Computed values

With DFT (r2SCAN), we obtain for Lu(IO3)F2 in C2 a nearest neighbours (I–O) of 1.81 Å and a nearest neighbours (Lu–F) of 2.21 Å. With DFT (r2SCAN), we obtain for Ca4Au9Al13 in No. 187 a nearest neighbours (Au–Al) of 2.49 Å and a nearest neighbours (Ca–Au) of 3.17 Å. With r2SCAN+rVV10, we obtain for La3YSb4 in No. 65 a nearest neighbours (Y–Sb) of 3.17 Å and a nearest neighbours (La–Sb) of 3.22 Å. Calculations on AcTc2O8Br in No. 12 with DFT (r2SCAN) yield a nearest neighbours (Tc–O) of 1.68 Å, a nearest neighbours (Ac–O) of 2.58 Å and a nearest neighbours (Ac–Br) of 3.09 Å.